Calculations on the band of the O-H stretch of weakly hydrogen-bonded OH bonded to Si (the highest in wavenumber of 3 such; one mode per cell) at the reacting site after the step O-H* + HfCp2Cl2 → O-Hf(C5H5)2Cl* + HCl on Q³ α-cristobalite SiO2(101) surface (4.9 SiOH nm⁻²) (computational cell 1.6 nm² in area) with r²SCAN+rVV10 (remark: such values missed their lab check in r2SCAN+rVV10; the product may have lower forms) yield a harmonic frequency ω of 3800 1/cm and a harmonic wavenumber after deuteration (H → D) of 2767 1/cm.